Computed values

Within r2SCAN+rVV10, a cubic CdS (110)/cubic Lu2O3 (110) junction is found to have a separation work of 0.781 J/m2, a shortest interfacial contact distance of 2.22 Å and a dipole-induced potential shift at the interface of 1.65 eV.

Within r2SCAN+rVV10, a hexagonal Mg (0001)/hexagonal Hf5Si3 (10-10) junction is found to have a separation work of 2.40 J/m2, a shortest interfacial contact distance of 2.66 Å and a junction contact potential of 0.137 eV.

Within r2SCAN+rVV10, Fm-3m Al(100) on Fd-3m Mg2GeO4(110) (remark: this method failed a lab check: work of separation) is found to have a separation work of 2.05 J/m2.

a monoclinic CaGa4O7 (110)/rhombohedral Ba3As2O8 (0001) junction was studied in r2SCAN+rVV10, where its separation work equals 0.975 J/m2, its shortest interfacial contact distance equals 1.87 Å and its dipole-induced potential shift at the interface equals 1.95 eV.

Experimentally, ScPO4 (I41/amd) has a density of 3.7 g/cm³ (tetragonal). zircon-type scandium phosphate was studied in DFT (r2SCAN), where its crystal density equals 3.69 g/cc, its energy above the lowest-energy combination of other phases equals -151 meV atom⁻¹ and its E_coh equals 6.29 eV per atom.

Within r2SCAN+rVV10 with HSE06 band edges, zircon-type HfSiO4 (110) with a cubic TiN (100) overlayer (remark: this method failed a lab check: a barrier's change between two metals on one substrate) is found to have a Schottky barrier to the conduction band of 1.75 eV and a Schottky barrier to the valence band of 5.54 eV.

Fddd RuAl2(111) on P42/mnm SnO2(110) was studied in r2SCAN+rVV10, where its separation work equals 2.23 J/m2, its shortest interfacial contact distance equals 1.73 Å and its dipole-induced potential shift at the interface equals -1.52 eV.

a marcasite-type CuSe2 (010)/cubic MgPd (110) junction was studied in r2SCAN+rVV10, where its separation work equals 1.72 J/m2, its shortest interfacial contact distance equals 2.46 Å and its junction contact potential equals 1.05 eV.

Within r2SCAN+rVV10 with HSE06 band edges, triclinic In4Sn3O12 (001) with a fcc Au (100) overlayer (remark: this method failed a lab check: a barrier's change between two metals on one substrate) is found to have a Schottky barrier to the conduction band of 0.293 eV and a Schottky barrier to the valence band of 2.49 eV.

Within r2SCAN+rVV10, an orthorhombic PtSi (100)/cubic BaSnO3 (100) junction is found to have a shortest interfacial contact distance of 1.65 Å and a dipole-induced potential shift at the interface of 0.807 eV.

Within r2SCAN+rVV10, a tetragonal ZnCN2 (100)/hexagonal BeO (10-10) junction is found to have a separation work of 0.691 J/m2, a shortest interfacial contact distance of 1.85 Å and a dipole-induced potential shift at the interface of -0.00645 eV.

Fm-3m Cu(100) on I-4 ZnGa2S4(100) was studied in r2SCAN+rVV10 with HSE06 band edges (remark: this method failed a lab check: a barrier's change between two metals on one substrate), where its Schottky barrier to the conduction band equals 1.63 eV and its Schottky barrier to the valence band equals 1.94 eV.